DFT results

tetragonal Ca2FeAlAsO3 (space group P4/nmm, tetragonal) was studied in r2SCAN meta-GGA, where its C11 equals 189 GPa, its C12 equals 115 GPa, its C13 equals 61.3 GPa, its C33 equals 160 GPa, its C44 equals 77.0 GPa and its C66 equals 116 GPa.

monoclinic C4H12F10N2Th2 (space group P21/c, monoclinic) was studied in r²SCAN+rVV10, where its C46 equals 1.8 GPa.

Fe2Ti3W(PO4)6 (space group P1) was studied in r²SCAN+U, where its C11 equals 183 GPa, its C12 equals 106 GPa, its C13 equals 110 GPa, its C22 equals 193 GPa, its C23 equals 103 GPa and its C33 equals 204 GPa.

Within r2SCAN meta-GGA, VMo3 (space group Immm) is found to have a C44 of 155 GPa, a C55 of 89.8 GPa and a C66 of 90.3 GPa.

Within r2SCAN meta-GGA, tetragonal Y2MgAu3Al4 (space group P-4m2, tetragonal) is found to have a C11 of 137 GPa, a C12 of 69.5 GPa, a C13 of 84.6 GPa, a C33 of 135 GPa, a C44 of 48.1 GPa and a C66 of 46.5 GPa.

Within r2SCAN meta-GGA, Y3AlVS7 (space group P63) is found to have a C11 of 115 GPa, a C12 of 33.0 GPa, a C13 of 45.4 GPa, a C33 of 114 GPa and a C44 of 44.5 GPa.

Within r2SCAN meta-GGA, rhombohedral Ni3AuAs8 (space group R-3, rhombohedral) is found to have a C11 of 211 GPa, a C12 of 64.8 GPa, a C13 of 83.1 GPa, a C33 of 200 GPa, a C44 of 90.0 GPa and a C14 of 22.8 GPa.

Cr2Pd4Au3 (space group C2/m) was studied in r2SCAN meta-GGA, where its C44 equals 74.9 GPa, its C55 equals 47.7 GPa, its C66 equals 73.9 GPa, its C15 equals 18.0 GPa, its C25 equals 1.2 GPa and its C35 equals -22.9 GPa.

Within r²SCAN+rVV10, triclinic C34H22N6O14Zn4 (space group P-1, triclinic) is found to have a C44 of 24.0 GPa, a C55 of 21.9 GPa, a C66 of 20.5 GPa, a C14 of -5.9 GPa, a C15 of -8.5 GPa and a C16 of -4.8 GPa.

Within r2SCAN meta-GGA, orthorhombic Y3Sc2Zn3 (space group Immm, orthorhombic) is found to have a C44 of 24.7 GPa, a C55 of 44.9 GPa and a C66 of 43.1 GPa.

Within r2SCAN meta-GGA, orthorhombic LaIrZn2Al (space group Imm2, orthorhombic) is found to have a C11 of 131 GPa, a C12 of 59.6 GPa, a C13 of 87.4 GPa, a C22 of 130 GPa, a C23 of 77.0 GPa and a C33 of 141 GPa.

monoclinic PdGeSe3 (space group C2/m, monoclinic) was studied in r²SCAN+rVV10, where its C11 equals 34.5 GPa, its C12 equals 11.9 GPa, its C13 equals 13.3 GPa, its C22 equals 127 GPa, its C23 equals 18.7 GPa and its C33 equals 30.7 GPa.

rhombohedral ZrHSeI (space group R3m, rhombohedral) was studied in r²SCAN+rVV10, where its C11 equals 144 GPa, its C12 equals 39.2 GPa, its C13 equals 8.7 GPa, its C33 equals 46.3 GPa, its C44 equals 10.6 GPa and its C14 equals 1.8 GPa.

Within r²SCAN+U, triclinic Mg2MnTaO6 (space group P1, triclinic) is found to have a C24 of 32.1 GPa, a C25 of -6.9 GPa, a C26 of 1.3 GPa, a C34 of 26.7 GPa, a C35 of -10.4 GPa and a C36 of -1.2 GPa.

Cu2As4S3Cl2 (space group P21/m) was studied in r²SCAN+rVV10, where its C44 equals 12.3 GPa, its C55 equals 11.4 GPa, its C66 equals 11.2 GPa, its C15 equals -1.9 GPa, its C25 equals -2.0 GPa and its C35 equals 1.7 GPa.

Within r²SCAN+rVV10, monoclinic Fe2TaTe3 (space group P21/m, monoclinic) is found to have a C11 of 40.5 GPa, a C12 of 14.9 GPa, a C13 of 21.8 GPa, a C22 of 84.5 GPa, a C23 of 22.0 GPa and a C33 of 89.1 GPa.

cubic ZrRh2Zn (space group Fm-3m, cubic) was studied in r2SCAN meta-GGA, where its C11 equals 263 GPa, its C12 equals 156 GPa and its C44 equals 88.7 GPa.

monoclinic C14H16FeN2O6 (space group P21/c, monoclinic) was studied in r²SCAN+rVV10, where its C44 equals 9.5 GPa, its C55 equals 13.8 GPa, its C66 equals 9.6 GPa, its C15 equals 15.0 GPa, its C25 equals 4.1 GPa and its C35 equals 7.9 GPa.

Within r2SCAN meta-GGA, RuIr (space group P-6m2) is found to have a C11 of 646 GPa, a C12 of 209 GPa, a C13 of 211 GPa, a C33 of 698 GPa and a C44 of 124 GPa.

triclinic FeIn2TiO6 (space group P1, triclinic) was studied in r²SCAN+U, where its C24 equals 5.1 GPa, its C25 equals -2.6 GPa, its C26 equals -1.1 GPa, its C34 equals 2.0 GPa, its C35 equals -8.1 GPa and its C36 equals -3.0 GPa.

Na5OsO6 (space group C2/m) was studied in r2SCAN meta-GGA, where its C44 equals 35.8 GPa, its C55 equals 47.0 GPa, its C66 equals 51.6 GPa, its C15 equals 11.7 GPa, its C25 equals 0.5 GPa and its C35 equals 2.6 GPa.

Within r2SCAN meta-GGA, CaLaMg4Ir2 (space group Amm2) is found to have a C44 of 29.8 GPa, a C55 of 25.4 GPa and a C66 of 46.4 GPa.

Sr3GeO5 (space group P-43m) was studied in r2SCAN meta-GGA, where its C11 equals 117 GPa, its C12 equals 76.6 GPa and its C44 equals 48.3 GPa.

Within r²SCAN+rVV10, triclinic C2H13NO12Se2U (space group P-1, triclinic) is found to have a C44 of 8.2 GPa, a C55 of 14.2 GPa, a C66 of 9.3 GPa, a C14 of -1.3 GPa, a C15 of -6.9 GPa and a C16 of 2.3 GPa.